SiO2 on (001) silicon (model 3), Si atom (bonded to 4 Si at 2.35 to 2.36 Å; 8.8 Å into the Si from the interface) in a stack / PBEsol ΔSCF on HSE06 geometries (remark: atoms' shifts narrowly missed their lab check; one small model of the interface; the frozen core made Si's shifts 12% too large in test molecules) / Si 2p CLS vs. mean BE inside the Si: -0.01 eV / initial-state Si 2p core-level shift with respect to the average line position in the Si interior: -0.01 eV / final-state contribution to the Si 2p core-level shift relative to the mean line inside the silicon: 0.00 eV